{"formula": "Sb5 Sn1", "sg": "R32", "case": "constrained to the Au5Sn lattice", "xc": "DFT-PBEsol", "calculated bandgap energy [eV]": 0.00}
{"formula": "Fe1 Mn1 Ni1", "sg": "P3m1", "xc": "DFT (LDA)", "calculated bandgap energy [eV]": 0.00}